Computed values

In_Si in CoSi(100) (Co/Si-terminated, site depth 0.6 Å), In displaced from the lattice site after relaxation
functional: BEEF-vdW on rescaled rev-vdW-DF2 geometries
remark: the same calculation in rev-vdW-DF2 missed its lab check on pure metals; the clean slab may be magnetic
reaction energy of In-for-Si substitution by InH<sub>3</sub> gas, with 3/2 H<sub>2</sub>(g) and solid Si as by-products: -0.80 eV

an isolated pair of neutral Li and Mo atoms, lowest electronic state found, head-on collision, by centre-of-mass energy
functional: scalar-relativistic Hartree-Fock
remark: not checked against measurements
classical turning point at 1000 eV: 0.3172 Å
classical turning point at 3000 eV: 0.1824 Å

alpha-Al2O3 [R-3c], vacancy of O next to interstitial H, charge -3, C1 symmetry, atom: the defect's H, with 2 Al as neighbours
functional: DFT (r2SCAN)
highest single-atom vibrational wavenumber with all other atoms frozen: 1933 cm-1
middle principal Einstein frequency of the atom with the rest of the lattice held fixed: 1495 cm-1
Einstein wavenumber along the softest principal axis (all other atoms fixed): 958 cm-1

single gas-phase pair of neutral Mn and Br atoms, lowest unrestricted SCF solution located
functional: scalar-relativistic MP2
remark: less sure, as one determinant describes the pair poorly; unlike r2SCAN's
net unpaired electron count at an internuclear distance of 1 Å: 0.00
net unpaired electron count at an internuclear distance of 1.8 Å: 6

Si<sub>0.5</sub>Ge<sub>0.5</sub> (100) (2x1, H termination, 1 H/dimer atom), reaction Si-H* + TiCl4 → Si-TiCl3* + HCl (ligand exchange on a hydrogen-ended surface), A = 1.22 nm² per surface cell
functional: transition-state theory on HSE06-D3(BJ)//r²SCAN+rVV10 with a CCSD(T) cluster correction
remark: not checked against measurements; one random arrangement of the alloy
log10 of the gas-surface reaction rate in s⁻¹ per free site at a reactant gas pressure of 1 Torr and 100 °C: -12.9
log10 of the gas-surface reaction rate in s⁻¹ per free site at a reactant gas pressure of 1 Torr and 200 °C: -9.7
log10 of the gas-surface reaction rate in s⁻¹ per free site at a reactant gas pressure of 1 Torr and 300 °C: -7.7
log10 of the gas-surface reaction rate in s⁻¹ per free site at a reactant gas pressure of 1 Torr and 400 °C: -6.2
log10 of the rate constant in s⁻¹ from the adsorbed state at 100 °C: -8.6
log10 of the rate constant in s⁻¹ from the adsorbed state at 200 °C: -4.0

zinc-blende GaSb, carbon dopant on an antimony site, defect charge -1, carrier-phonon scattering not included
functional: PBEsol (partly with r²SCAN force constants) + T-matrix and Boltzmann transport
remark: the same calculation in r2SCAN missed its lab check on dopants that give free carriers; the defect's scattering is probably a little low; the host's gap nearly or wholly closes in this functional
defect concentration n<sub>d</sub> that lowers κ<sub>L</sub> by 10% at 300 K: 1.3e+19 cm^-3
defect concentration n<sub>d</sub> that lowers κ<sub>L</sub> by 50% at 300 K: 1.8e+20 cm^-3

gas-phase dissociation NiCl2(cod)⁺ (rearranged) → NiCl(cod)⁺ + Cl, cod: 1,5-cyclooctadiene
functional: ωB97M-V//ωB97X-D3(BJ)
remark: not checked against measurements; spin-contaminated; a ground state's spin is unsure
E<sub>diss</sub> at 0 K: 1.64 eV

gas-phase protolysis Ir(MeCp)(chd) + HCl → Ir(chd)Cl + MeCpH, MeCpH: 1-methylcyclopentadiene, chd: 1,3-cyclohexadiene
functional: transition-state theory with Eckart tunneling on r²SCAN-D4//ωB97X-D3(BJ)
remark: the same calculation in ωB97M-V missed its lab check on rates
log₁₀[k<sub>∞</sub>(100 °C)/(cm³ molec⁻¹ s⁻¹)]: -27.0
log₁₀[k<sub>∞</sub>(200 °C)/(cm³ molec⁻¹ s⁻¹)]: -24.1
log₁₀[k<sub>∞</sub>(300 °C)/(cm³ molec⁻¹ s⁻¹)]: -22.3
log₁₀[k<sub>∞</sub>(400 °C)/(cm³ molec⁻¹ s⁻¹)]: -20.9

polar orthorhombic (Pca21) Hf0.5Zr0.5O2 with Gd on 6.25% of the cation sites and compensating vacancies on 1.56% of the O sites, (111) film at +3% biaxial strain, one quasi-random Hf15Zr15Gd2O63 cell, uniform polarization reversal with oxygen crossing the cation planes, through Pbcm
functional: r²SCAN+rVV10
mean distance moved by the anions relative to the cations: 0.811 Å
effective charge of an anion over its travel: -2.02 e

IrCl(ad) → Ir(ad) + Cl(ad) on IrSi(011) (Si termination, b < a < c)
functional: rev-vdW-DF2
remark: this method missed its lab check
forward activation barrier from the adsorbed reactant: 0.32 eV

the reaction RhF6* + SiI3* → RhF5* + SiFI3* on Si-terminated MnP-type RhSi(011) (axes b < a < c)
functional: harmonic transition-state theory on RPBE//rev-vdW-DF2
remark: only an estimate, as no saddle converged; a reactant or product has no intact minimum; further bonds break past the saddle
log10 of the backward rate constant in site⁻¹ s⁻¹ at 300 °C and unit coverages: -3.7

wurtzite GaN, boron dopant on a gallium site, energetically preferred configuration in each charge state
functional: DFT (r2SCAN)
remark: not checked against measurements
Ω<sub>rel</sub> for q = +1 with E<sub>F</sub> at the valence-band maximum: -6.5 Å³
relaxation volume ΔV<sub>rel</sub> of the +1 charge state, Fermi energy at the conduction band edge: -0.8 Å³
sensitivity of the defect formation energy to biaxial tensile strain in the (001) plane, charge state +1, electron chemical potential at the VBM: 200 meV/%
dE_f/dε (uniaxial stress ∥ [100], tensile ε > 0, q = +1, E<sub>F</sub> = E<sub>VBM</sub>): 68 meV/%

low-density a-InGaZnO<sub>4</sub> model with ρ = 5.24 g·cm⁻³, O atom (bonded to 1 In and 2 Zn; 3.53 Å from the defect) at interstitial H (charge +1; as a hydroxyl; nearest metals Zn at 2.7 Å, Zn at 2.7 Å, Zn at 2.7 Å, Zn at 3.5 Å and In at 3.8 Å)
functional: DFT (r2SCAN)
remark: not checked against measurements; a learned potential made the glass; without the cell's charged background, about 0.2 eV higher per unit of positive charge; with the core hole its sign may differ
initial-state oxygen 1s core-electron binding energy minus its mean value in the film without defects: -0.19 eV
O 1s binding energy shift in the initial-state approximation, relative to the same atom without the defect: 0.04 eV

polar orthorhombic (Pca21) ZrO2 with Ga on 12.5% of the cation sites and F on 6.25% of the anion sites, stress-free, one quasi-random Zr28Ga4O60F4 cell, uniform polarization reversal through the tetragonal structure
functional: HSE06 on r²SCAN+rVV10 geometries
remark: not checked against measurements
polarization reversal barrier: 38.6 meV per formula unit

gas-phase reaction GaCl3(thf) → GaCl3 + THF, thf: tetrahydrofuran
functional: PBE0-D3(BJ)
Ga-L bond length in the reactant (L = leaving ligand, bound through O): 2.003 Å
total WMBO to the leaving ligand: 0.37
relaxed stretching force constant of the bond being broken: 116 N/m
Bader fragment charge of the leaving ligand before dissociation: 0.10 e
non-ZPE-corrected dissociation energy to fragments in their unrelaxed geometries: 148 kJ mol⁻¹

c-BN, lanthanum dopant on a boron site, N<sub>defect</sub> = 1E+20 cm-3, zero defect charge
functional: PBEsol (partly with r²SCAN force constants) + T-matrix and Boltzmann transport
remark: the same calculation in r2SCAN missed its lab check; from a small supercell, whose images affect the defect strongly
⟨τ<sub>ph</sub>-def⁻¹⟩ at 3 THz (IFC perturbation only): 0.79 ns⁻¹
⟨τ<sub>ph</sub>-def⁻¹⟩ at 4 THz (IFC perturbation only): 2.7 ns⁻¹
⟨τ<sub>ph</sub>-def⁻¹⟩ at 6 THz (IFC perturbation only): 19 ns⁻¹
⟨τ<sub>ph</sub>-def⁻¹⟩ at 8 THz (IFC perturbation only): 97 ns⁻¹
⟨τ<sub>ph</sub>-def⁻¹⟩ at 12 THz (IFC perturbation only): 260 ns⁻¹
⟨τ<sub>ph</sub>-def⁻¹⟩ at 16 THz (IFC perturbation only): 150 ns⁻¹

the reaction 1/2 [RuCl2(CO)3]2(g) + 2 HI(g) → Ru(s) + 3 CO(g) + I2(g) + 2 HCl(g)
functional: optB88-vdW//rev-vdW-DF2
remark: this method missed its lab check, putting depositions too far uphill
reaction energy from total electronic energies: 3.22 eV
Δ<sub>r</sub>G at 200 °C, p<sub>i</sub> = 1 bar for every gas: 0.66 eV
Δ<sub>r</sub>G at 300 °C, p<sub>i</sub> = 1 bar for every gas: 0.16 eV
Δ<sub>r</sub>G at 400 °C, p<sub>i</sub> = 1 bar for every gas: -0.33 eV

amorphous SiO<sub>2</sub> with 4.1×10¹⁴ OH/cm², reaction [C2H2N3]* + Ru(tmm)(CO)3 → [C2H2N3]Ru(tmm)(CO)2* + CO (Ru(tmm)(CO)3 = tricarbonyl(trimethylenemethane)ruthenium) at a full inhibitor layer of 1,2,4-triazole (bound by triazole + OH* → C2H2N3* + H2O; 3.4 per nm²), less one molecule per cell,, cell footprint 1.45 nm², gas pressure set to 10 Pa
functional: transition-state theory on ωB97M-V//r²SCAN+rVV10
remark: not checked against measurements; one patch of a glass that a learned potential made; the slab has a lower form; with estimated vibrations
lg(k<sub>des</sub>/s⁻¹) for gaseous product desorption, T = 250 °C: 13.0

transition state in the aqueous cleavage of the Si-N bond of Si(CH3)3-NHSiH3 (a cluster model of SiCN) by F⁻, 3 further explicit waters, etchant at 1 mol/L, direct path with no adduct; at this point: Si-F forms, Si-N breaks and H transfer
functional: B3LYP-D4/C-PCM
length of the Si–N bond to the leaving group: 2.021 Å
modulus of the imaginary frequency ω<sub>i</sub>: 1014 cm-1
incipient Si–F bond length: 1.885 Å
∠(forming bond, bond to LG): 177 deg

alpha-Ge, phosphorus–fluorine complex (P<sub>Ge</sub>–F<sub>i</sub>), at the measured lattice, charge 0, atom: Ge with 1 F at 2.06 Å, 3 Ge at 2.46 Å and 1 P at 2.62 Å, 2.1 Å from the defect
functional: r²SCAN ΔSCF
remark: such values missed their lab check; one k-point can split like atoms by about 0.3 eV
ΔE<sub>B</sub>(Ge 2p) relative to the perfect crystal: 0.26 eV
initial-state Ge 2p binding-energy shift with respect to the pristine crystal: 0.10 eV
final-state contribution to the Ge 2p core-level shift relative to the perfect crystal: 0.16 eV

wurtzite Al<sub>0.67</sub>Sc<sub>0.33</sub>N alloyed with Mg and Hf at 4.17% and 4.17% of the cation sites, respectively, fully relaxed, single Al<sub>28</sub>Sc<sub>16</sub>Hf<sub>2</sub>Mg<sub>2</sub>N<sub>48</sub> SQS
functional: r²SCAN+rVV10
effective coordination number of Al: 4.0
d<sub>mean</sub>(Al), bond length: 1.909 Å
effective coordination number of Sc: 4.0
d<sub>mean</sub>(Sc), bond length: 2.078 Å
effective coordination number of Hf: 4.0
d<sub>mean</sub>(Hf), bond length: 2.054 Å

HfO<sub>2</sub> in the tetragonal P42/nmc structure with Mg replacing 3.12% of the cations, charge-balanced by vacancies on 1.56% of the O sites, epitaxially strained to the (001) plane of the polar phase at 0% biaxial strain, in its own lowest-energy orientation, single Hf<sub>31</sub>MgO<sub>63</sub> SQS
functional: DFT (PBEsol)
remark: the same calculation in r2SCAN+rVV10 missed its lab check; the tetragonal cell is distorted, and is tetragonal only on average
relative energy with respect to the ferroelectric Pca2_1 film: 55.8 meV per formula unit

Ir(cyclo[CCHCHCHCH])(cod) adsorbed on Ir(111), cod: 1,5-cyclooctadiene
functional: RPBE//rev-vdW-DF2
remark: the same calculation in rev-vdW-DF2 missed its lab check
formation energy E<sub>f</sub> with respect to solid iridium and gaseous CH<sub>4</sub> and H<sub>2</sub>: 15.22 eV

aqueous reaction Si(NH2)3(N(SiH3)2) + H3PO4 → Si(NH2)3(OP(O)(OH)2) + SiH3(NHSiH3), 1 M undissociated species in pure water, implicit solvent only
functional: LC-ωPBE-D3(BJ)/SMD//B3LYP-D4
remark: checked against only a few measurements
free-energy change ΔG from reactants to products at 25 °C: -76.0 kJ mol⁻¹